First-principles data

## protonolysis reaction HfF₄ + HN(CH₃)₂ → Hf(N(CH₃)₂)F₃ + HF in the gas phase
PW6B95-D3(BJ)//ωB97X-D3(BJ) results
remark: the same calculation in ωB97M-V missed its lab check on transition metals' reaction enthalpies
reaction enthalpy ΔH_r (298 K): 100.7 kJ mol⁻¹

## the gas-phase reaction Si(CH3)3(NHSi(CH3)3) + Si(NH2)(OSiH3)3 → Si(CH3)3(NH2) + Si(CH3)3(NHSi(OSiH3)3), second reactant: a molecular model of an amino group on oxide; surface modeled: silicon oxynitride
PW6B95-D3(BJ)//ωB97X-D3(BJ) results
remark: not checked against measurements
reaction enthalpy ΔH_r (298 K): -6.6 kJ mol⁻¹

## the gas-phase silylation TaH3Cp2 + Si2H6 → TaH2(SiH3)Cp2 + SiH4
ωB97M-V//ωB97X-D3(BJ) results
remark: not checked against measurements
reaction enthalpy ΔH_r (298 K): -44.0 kJ mol⁻¹
free enthalpy of reaction Δ_rG at 100 °C and 1 bar: -37.6 kJ mol⁻¹
free enthalpy of reaction Δ_rG at 200 °C and 1 bar: -35.1 kJ mol⁻¹
free enthalpy of reaction Δ_rG at 300 °C and 1 bar: -32.6 kJ mol⁻¹
free enthalpy of reaction Δ_rG at 400 °C and 1 bar: -29.8 kJ mol⁻¹

## metathesis reaction HfF₄ + SiCl₄ → HfClF₃ + SiCl₃F in the gas phase
ωB97M-V//ωB97X-D3(BJ) results
remark: not checked against measurements
reaction enthalpy ΔH_r (298 K): -29.9 kJ mol⁻¹
free enthalpy of reaction Δ_rG at 100 °C and 1 bar: -38.3 kJ mol⁻¹
free enthalpy of reaction Δ_rG at 200 °C and 1 bar: -40.5 kJ mol⁻¹
free enthalpy of reaction Δ_rG at 300 °C and 1 bar: -42.6 kJ mol⁻¹
free enthalpy of reaction Δ_rG at 400 °C and 1 bar: -44.6 kJ mol⁻¹

## gas-phase protonolysis Ta(N(CH₃)₂)5 + H₂O₂ → Ta(N(CH₃)₂)4(OOH) + HN(CH₃)₂
PBE0-D3(BJ)//ωB97X-D3(BJ) results
remark: the same calculation in ωB97M-V missed its lab check on transition metals' reaction enthalpies
reaction enthalpy ΔH_r (298 K): -69.4 kJ mol⁻¹

## the gas-phase insertion CuI + SiF2 → Cu(SiF2I)
r2SCAN-D4//ωB97X-D3(BJ) results
remark: the same calculation in ωB97M-V missed its lab check on transition metals' reaction enthalpies; a species has a lower, rearranged form
reaction enthalpy ΔH_r (298 K): -146.4 kJ mol⁻¹

## the gas-phase reaction Hf(MeCp)2(CH3)2 + Si(O)(OSiH3)2 → Hf(OSi(OSiH3)2(cyclo[C(CH3)CHCHCHCH]))(MeCp)(CH3)2, second reactant: a molecular model of a silanone, which is an Si=O; surface modeled: silica
r2SCAN-D4//ωB97X-D3(BJ) results
remark: not checked against measurements
reaction enthalpy ΔH_r (298 K): -223.2 kJ mol⁻¹

## metathesis reaction RuOF₄ + SiCl₄ → RuOClF₃ + SiCl₃F in the gas phase
ωB97M-V//ωB97X-D3(BJ) results
remark: not checked against measurements
reaction enthalpy ΔH_r (298 K): -88.6 kJ mol⁻¹
free enthalpy of reaction Δ_rG at 100 °C and 1 bar: -96.9 kJ mol⁻¹
free enthalpy of reaction Δ_rG at 200 °C and 1 bar: -99.1 kJ mol⁻¹
free enthalpy of reaction Δ_rG at 300 °C and 1 bar: -101.3 kJ mol⁻¹
free enthalpy of reaction Δ_rG at 400 °C and 1 bar: -103.5 kJ mol⁻¹